Relaxed structures from a DFT study of Si2Cl6 adsorbed on Si-terminated NbSi2(10-12) precovered with 3.9 Si per nm²

They can include metastable forms and reference structures, such as a clean host or a free molecule. Learned potentials proposed many of the starting structures, and made any amorphous part.

A slab (Cl6Nb27Si68), relaxed in rev-vdW-DF2 with the first 45 atoms held:
101
Lattice="14.3393 0 0 -4.658 10.7008 0 0 0 27.5" pbc="T T F"
Si 10.837 1.617 6
Si 6.56 2.243 6.037
Si -0.275 5.184 6
Si 9.787 5.81 6.037
Si 2.952 8.751 6
Si -1.325 9.377 6.037
Si 13.782 0.504 6.487
Si 2.67 4.071 6.487
Si 5.897 7.638 6.487
Nb 8.364 0.541 6.881
Si 4.105 1.081 6.863
Nb 11.592 4.108 6.881
Si 7.332 4.648 6.863
Nb 0.479 7.674 6.881
Si 10.559 8.215 6.863
Nb 0.284 2.986 7.313
Nb 3.511 6.553 7.313
Nb 6.738 10.12 7.313
Nb 1.702 0.082 7.744
Nb 4.929 3.648 7.744
Nb 8.156 7.215 7.744
Si 9.119 3.031 7.763
Si -1.993 6.598 7.763
Si 1.234 10.165 7.763
Si 12.238 1.901 8.138
Si 1.126 5.468 8.138
Si 4.353 9.035 8.138
Si 6.803 2.023 8.588
Si 2.526 2.649 8.626
Si 10.03 5.59 8.588
Si 5.753 6.216 8.626
Si -1.082 9.157 8.588
Si 8.981 9.783 8.626
Si 9.748 0.911 9.076
Si -1.364 4.478 9.076
Si 1.863 8.045 9.076
Nb 4.331 0.947 9.47
Si 0.071 1.487 9.451
Nb 7.558 4.514 9.47
Si 3.298 5.054 9.451
Nb 10.785 8.081 9.47
Si 6.525 8.621 9.451
Nb 10.589 3.393 9.901
Nb -0.523 6.96 9.901
Nb 2.704 10.526 9.901
Nb 11.992 0.483 10.324
Nb 0.883 4.033 10.343
Nb 4.12 7.614 10.322
Si 5.092 3.462 10.356
Si 8.321 7.029 10.359
Si -2.792 10.607 10.389
Si 8.234 2.288 10.716
Si 11.469 5.845 10.718
Si 0.366 9.399 10.712
Si 6.039 6.005 11.123
Si 2.769 2.409 11.191
Si 12.824 3.051 11.239
Si 1.72 6.602 11.167
Si 9.239 9.589 11.177
Si 4.947 10.143 11.162
Si 5.791 1.353 11.509
Si 9.006 4.904 11.501
Si -2.077 8.485 11.477
Nb 0.265 1.365 12.038
Si 10.364 1.899 12.075
Nb 3.562 4.96 12.059
Si -0.693 5.461 12.124
Nb 6.757 8.466 12.075
Si 2.52 9.057 12.111
Nb 3.443 0.214 12.528
Nb 6.624 3.781 12.478
Nb 9.885 7.349 12.452
Nb 7.965 0.844 12.896
Nb 11.12 4.42 12.9
Nb 0.042 7.983 12.895
Si 12.121 0.29 12.994
Si 1.221 4.031 13.004
Si 4.24 7.503 13.003
Si 3.633 2.798 13.454
Si 6.125 6.107 13.533
Si 1.948 6.415 13.607
Si 5.089 9.831 13.605
Si 12.679 2.507 13.723
Si -2.506 8.845 13.746
Si 9.388 9.668 13.673
Si 9.008 3.034 13.813
Si 8.597 5.368 13.772
Si 5.622 1.679 13.87
Si -2.088 6.534 13.863
Si 1.153 10.058 13.881
Si 1.518 0.535 14.273
Si 7.962 7.677 14.403
Si 0.469 2.621 14.727
Cl 5.116 7.8 16.668
Cl 7.186 10.481 16.691
Cl 10.292 7.965 17.109
Cl 8.137 5.356 17.327
Si 6.691 8.718 17.63
Si 8.547 7.275 17.948
Cl 5.994 9.229 19.495
Cl 8.889 7.171 19.971

A slab (Cl6Nb27Si68), relaxed in rev-vdW-DF2 with the first 45 atoms held:
101
Lattice="14.3393 0 0 -4.658 10.7008 0 0 0 27.5" pbc="T T F"
Si 10.837 1.617 6
Si 6.56 2.243 6.037
Si -0.275 5.184 6
Si 9.787 5.81 6.037
Si 2.952 8.751 6
Si -1.325 9.377 6.037
Si 13.782 0.504 6.487
Si 2.67 4.071 6.487
Si 5.897 7.638 6.487
Nb 8.364 0.541 6.881
Si 4.105 1.081 6.863
Nb 11.592 4.108 6.881
Si 7.332 4.648 6.863
Nb 0.479 7.674 6.881
Si 10.559 8.215 6.863
Nb 0.284 2.986 7.313
Nb 3.511 6.553 7.313
Nb 6.738 10.12 7.313
Nb 1.702 0.082 7.744
Nb 4.929 3.648 7.744
Nb 8.156 7.215 7.744
Si 9.119 3.031 7.763
Si -1.993 6.598 7.763
Si 1.234 10.165 7.763
Si 12.238 1.901 8.138
Si 1.126 5.468 8.138
Si 4.353 9.035 8.138
Si 6.803 2.023 8.588
Si 2.526 2.649 8.626
Si 10.03 5.59 8.588
Si 5.753 6.216 8.626
Si -1.082 9.157 8.588
Si 8.981 9.783 8.626
Si 9.748 0.911 9.076
Si -1.364 4.478 9.076
Si 1.863 8.045 9.076
Nb 4.331 0.947 9.47
Si 0.071 1.487 9.451
Nb 7.558 4.514 9.47
Si 3.298 5.054 9.451
Nb 10.785 8.081 9.47
Si 6.525 8.621 9.451
Nb 10.589 3.393 9.901
Nb -0.523 6.96 9.901
Nb 2.704 10.526 9.901
Nb 11.991 0.482 10.327
Nb 0.884 4.034 10.344
Nb 4.12 7.615 10.322
Si 5.091 3.461 10.354
Si 8.323 7.029 10.357
Si -2.793 10.608 10.39
Si 8.234 2.29 10.716
Si 11.466 5.846 10.719
Si 0.366 9.399 10.713
Si 6.041 6.008 11.118
Si 2.768 2.409 11.191
Si 12.823 3.052 11.239
Si 1.719 6.602 11.159
Si 9.238 9.592 11.186
Si 4.948 10.141 11.168
Si 5.792 1.355 11.505
Si 9.001 4.906 11.51
Si -2.077 8.487 11.475
Nb 0.265 1.368 12.037
Si 10.366 1.898 12.077
Nb 3.562 4.964 12.059
Si -0.695 5.461 12.122
Nb 6.762 8.464 12.07
Si 2.518 9.062 12.116
Nb 3.443 0.216 12.529
Nb 6.619 3.784 12.474
Nb 9.881 7.353 12.452
Nb 7.964 0.846 12.895
Nb 11.12 4.423 12.9
Nb 0.042 7.984 12.894
Si 12.122 0.286 13.005
Si 1.22 4.035 13.004
Si 4.241 7.507 13.001
Si 3.644 2.804 13.449
Si 6.131 6.116 13.524
Si 1.952 6.424 13.595
Si 5.09 9.832 13.612
Si 12.676 2.506 13.722
Si -2.513 8.847 13.739
Si 9.369 9.656 13.713
Si 8.997 3.049 13.796
Si 8.599 5.388 13.79
Si 5.623 1.671 13.862
Si -2.083 6.535 13.864
Si 1.151 10.051 13.898
Si 1.516 0.533 14.271
Si 7.961 7.686 14.452
Si 0.465 2.617 14.718
Cl 4.579 7.154 16.695
Cl 6.628 3.982 16.831
Cl 1.799 5.313 16.95
Cl 3.84 2.171 17.169
Si 3.61 5.732 17.813
Si 4.907 3.754 17.924
Cl 3.301 6.465 19.698
Cl 5.398 3.357 19.87

A slab (Cl6Nb27Si68), relaxed in rev-vdW-DF2 with the first 45 atoms held:
101
Lattice="14.3393 0 0 -4.658 10.7008 0 0 0 27.5" pbc="T T F"
Si 10.837 1.617 6
Si 6.56 2.243 6.037
Si -0.275 5.184 6
Si 9.787 5.81 6.037
Si 2.952 8.751 6
Si -1.325 9.377 6.037
Si 13.782 0.504 6.487
Si 2.67 4.071 6.487
Si 5.897 7.638 6.487
Nb 8.364 0.541 6.881
Si 4.105 1.081 6.863
Nb 11.592 4.108 6.881
Si 7.332 4.648 6.863
Nb 0.479 7.674 6.881
Si 10.559 8.215 6.863
Nb 0.284 2.986 7.313
Nb 3.511 6.553 7.313
Nb 6.738 10.12 7.313
Nb 1.702 0.082 7.744
Nb 4.929 3.648 7.744
Nb 8.156 7.215 7.744
Si 9.119 3.031 7.763
Si -1.993 6.598 7.763
Si 1.234 10.165 7.763
Si 12.238 1.901 8.138
Si 1.126 5.468 8.138
Si 4.353 9.035 8.138
Si 6.803 2.023 8.588
Si 2.526 2.649 8.626
Si 10.03 5.59 8.588
Si 5.753 6.216 8.626
Si -1.082 9.157 8.588
Si 8.981 9.783 8.626
Si 9.748 0.911 9.076
Si -1.364 4.478 9.076
Si 1.863 8.045 9.076
Nb 4.331 0.947 9.47
Si 0.071 1.487 9.451
Nb 7.558 4.514 9.47
Si 3.298 5.054 9.451
Nb 10.785 8.081 9.47
Si 6.525 8.621 9.451
Nb 10.589 3.393 9.901
Nb -0.523 6.96 9.901
Nb 2.704 10.526 9.901
Nb 11.992 0.483 10.324
Nb 0.883 4.033 10.343
Nb 4.12 7.614 10.322
Si 5.092 3.462 10.356
Si 8.321 7.029 10.359
Si -2.792 10.607 10.39
Si 8.234 2.288 10.716
Si 11.47 5.845 10.718
Si 0.366 9.399 10.712
Si 6.039 6.005 11.123
Si 2.768 2.409 11.191
Si 12.824 3.051 11.24
Si 1.72 6.602 11.167
Si 9.239 9.589 11.178
Si 4.947 10.143 11.163
Si 5.791 1.353 11.509
Si 9.006 4.904 11.501
Si -2.077 8.485 11.478
Nb 0.265 1.365 12.038
Si 10.364 1.899 12.075
Nb 3.562 4.96 12.059
Si -0.693 5.46 12.124
Nb 6.757 8.466 12.075
Si 2.52 9.057 12.111
Nb 3.443 0.214 12.528
Nb 6.624 3.781 12.478
Nb 9.885 7.349 12.452
Nb 7.965 0.844 12.895
Nb 11.119 4.42 12.9
Nb 0.043 7.982 12.895
Si 12.121 0.29 12.996
Si 1.221 4.03 13.004
Si 4.24 7.504 13.003
Si 3.635 2.799 13.454
Si 6.125 6.107 13.532
Si 1.948 6.414 13.607
Si 5.09 9.832 13.606
Si 12.678 2.506 13.724
Si -2.506 8.845 13.746
Si 9.389 9.667 13.673
Si 9.008 3.034 13.814
Si 8.597 5.367 13.771
Si 5.623 1.678 13.87
Si -2.088 6.534 13.862
Si 1.153 10.057 13.882
Si 1.518 0.535 14.273
Si 7.961 7.676 14.402
Si 0.467 2.62 14.727
Cl 5.122 7.814 16.666
Cl 7.222 10.469 16.706
Cl 10.301 7.91 17.103
Cl 8.113 5.329 17.307
Si 6.709 8.706 17.633
Si 8.548 7.238 17.939
Cl 6.021 9.211 19.503
Cl 8.892 7.116 19.962

A slab (Cl6Nb27Si68), relaxed in rev-vdW-DF2 with the first 45 atoms held:
101
Lattice="14.3393 0 0 -4.658 10.7008 0 0 0 27.5" pbc="T T F"
Si 10.837 1.617 6
Si 6.56 2.243 6.037
Si -0.275 5.184 6
Si 9.787 5.81 6.037
Si 2.952 8.751 6
Si -1.325 9.377 6.037
Si 13.782 0.504 6.487
Si 2.67 4.071 6.487
Si 5.897 7.638 6.487
Nb 8.364 0.541 6.881
Si 4.105 1.081 6.863
Nb 11.592 4.108 6.881
Si 7.332 4.648 6.863
Nb 0.479 7.674 6.881
Si 10.559 8.215 6.863
Nb 0.284 2.986 7.313
Nb 3.511 6.553 7.313
Nb 6.738 10.12 7.313
Nb 1.702 0.082 7.744
Nb 4.929 3.648 7.744
Nb 8.156 7.215 7.744
Si 9.119 3.031 7.763
Si -1.993 6.598 7.763
Si 1.234 10.165 7.763
Si 12.238 1.901 8.138
Si 1.126 5.468 8.138
Si 4.353 9.035 8.138
Si 6.803 2.023 8.588
Si 2.526 2.649 8.626
Si 10.03 5.59 8.588
Si 5.753 6.216 8.626
Si -1.082 9.157 8.588
Si 8.981 9.783 8.626
Si 9.748 0.911 9.076
Si -1.364 4.478 9.076
Si 1.863 8.045 9.076
Nb 4.331 0.947 9.47
Si 0.071 1.487 9.451
Nb 7.558 4.514 9.47
Si 3.298 5.054 9.451
Nb 10.785 8.081 9.47
Si 6.525 8.621 9.451
Nb 10.589 3.393 9.901
Nb -0.523 6.96 9.901
Nb 2.704 10.526 9.901
Nb 11.992 0.483 10.327
Nb 0.885 4.034 10.345
Nb 4.12 7.614 10.317
Si 5.091 3.461 10.353
Si 8.322 7.029 10.357
Si -2.794 10.607 10.39
Si 8.234 2.289 10.716
Si 11.466 5.846 10.72
Si 0.366 9.399 10.713
Si 6.039 6.008 11.123
Si 2.768 2.407 11.189
Si 12.823 3.053 11.24
Si 1.719 6.603 11.163
Si 9.238 9.592 11.186
Si 4.948 10.14 11.164
Si 5.791 1.354 11.506
Si 9.002 4.906 11.509
Si -2.078 8.486 11.476
Nb 0.265 1.368 12.037
Si 10.366 1.897 12.077
Nb 3.563 4.963 12.054
Si -0.694 5.461 12.121
Nb 6.761 8.464 12.074
Si 2.519 9.06 12.115
Nb 3.441 0.214 12.528
Nb 6.619 3.783 12.475
Nb 9.88 7.352 12.452
Nb 7.963 0.845 12.895
Nb 11.12 4.422 12.9
Nb 0.042 7.983 12.894
Si 12.124 0.29 13.005
Si 1.224 4.036 13.006
Si 4.242 7.504 12.989
Si 3.639 2.803 13.448
Si 6.128 6.114 13.536
Si 1.954 6.421 13.601
Si 5.099 9.842 13.605
Si 12.679 2.509 13.725
Si -2.514 8.845 13.739
Si 9.364 9.652 13.714
Si 8.997 3.049 13.794
Si 8.599 5.386 13.788
Si 5.619 1.672 13.864
Si -2.084 6.534 13.863
Si 1.151 10.052 13.893
Si 1.511 0.529 14.268
Si 7.957 7.681 14.455
Si 0.469 2.619 14.722
Cl 4.418 7.769 16.572
Cl 2.932 4.769 16.713
Cl 6.712 3.826 16.768
Si 4.099 6.111 17.739
Si 6.141 5.085 18.287
Cl 7.581 6.507 18.569
Cl 3.141 6.686 19.454
Cl 5.895 3.984 19.996

A slab (Cl6Nb27Si68), relaxed in rev-vdW-DF2 with the first 45 atoms held:
101
Lattice="14.3393 0 0 -4.658 10.7008 0 0 0 27.5" pbc="T T F"
Si 10.837 1.617 6
Si 6.56 2.243 6.037
Si -0.275 5.184 6
Si 9.787 5.81 6.037
Si 2.952 8.751 6
Si -1.325 9.377 6.037
Si 13.782 0.504 6.487
Si 2.67 4.071 6.487
Si 5.897 7.638 6.487
Nb 8.364 0.541 6.881
Si 4.105 1.081 6.863
Nb 11.592 4.108 6.881
Si 7.332 4.648 6.863
Nb 0.479 7.674 6.881
Si 10.559 8.215 6.863
Nb 0.284 2.986 7.313
Nb 3.511 6.553 7.313
Nb 6.738 10.12 7.313
Nb 1.702 0.082 7.744
Nb 4.929 3.648 7.744
Nb 8.156 7.215 7.744
Si 9.119 3.031 7.763
Si -1.993 6.598 7.763
Si 1.234 10.165 7.763
Si 12.238 1.901 8.138
Si 1.126 5.468 8.138
Si 4.353 9.035 8.138
Si 6.803 2.023 8.588
Si 2.526 2.649 8.626
Si 10.03 5.59 8.588
Si 5.753 6.216 8.626
Si -1.082 9.157 8.588
Si 8.981 9.783 8.626
Si 9.748 0.911 9.076
Si -1.364 4.478 9.076
Si 1.863 8.045 9.076
Nb 4.331 0.947 9.47
Si 0.071 1.487 9.451
Nb 7.558 4.514 9.47
Si 3.298 5.054 9.451
Nb 10.785 8.081 9.47
Si 6.525 8.621 9.451
Nb 10.589 3.393 9.901
Nb -0.523 6.96 9.901
Nb 2.704 10.526 9.901
Nb 11.992 0.483 10.325
Nb 0.884 4.033 10.343
Nb 4.12 7.614 10.32
Si 5.091 3.461 10.355
Si 8.322 7.028 10.358
Si -2.792 10.607 10.389
Si 8.233 2.288 10.716
Si 11.469 5.844 10.718
Si 0.366 9.399 10.711
Si 6.04 6.005 11.118
Si 2.769 2.41 11.191
Si 12.823 3.052 11.239
Si 1.72 6.602 11.168
Si 9.24 9.588 11.173
Si 4.947 10.143 11.166
Si 5.791 1.353 11.51
Si 9.005 4.904 11.503
Si -2.077 8.485 11.479
Nb 0.264 1.364 12.038
Si 10.363 1.899 12.075
Nb 3.563 4.961 12.06
Si -0.693 5.461 12.124
Nb 6.756 8.464 12.074
Si 2.519 9.058 12.111
Nb 3.443 0.214 12.528
Nb 6.624 3.781 12.475
Nb 9.884 7.348 12.453
Nb 7.965 0.845 12.896
Nb 11.12 4.421 12.901
Nb 0.043 7.983 12.894
Si 12.118 0.291 12.997
Si 1.221 4.032 13.004
Si 4.24 7.505 12.998
Si 3.634 2.799 13.456
Si 6.124 6.106 13.523
Si 1.949 6.415 13.609
Si 5.09 9.831 13.612
Si 12.682 2.509 13.723
Si -2.505 8.847 13.749
Si 9.391 9.669 13.658
Si 9.005 3.037 13.811
Si 8.593 5.37 13.774
Si 5.623 1.68 13.871
Si -2.088 6.536 13.862
Si 1.152 10.058 13.881
Si 1.519 0.536 14.27
Si 7.956 7.673 14.403
Si 0.471 2.622 14.728
Cl 5.022 7.623 16.609
Cl 7.635 10.521 16.776
Cl 10.13 8.232 17.196
Cl 7.413 5.312 17.269
Si 6.641 7.144 17.791
Si 8.274 8.863 17.817
Cl 5.916 6.952 19.704
Cl 8.5 9.457 19.771
